Computed values

Ca2Cl8GeSn (#2) was studied in r2SCAN+rVV10 (remark: doubtful: the cell and its end members may not have kept one structure), where its excess enthalpy over a mechanical mixture of C2/m CaSnCl4 and C2/m CaGeCl4 equals 2.856 meV atom⁻¹.